Calculated properties

formula & space group & theory & computed minimum vertical band gap [eV] \\
\hline
LaNaO6Ti2 & No. 123 & HSE06 & 3.618 \\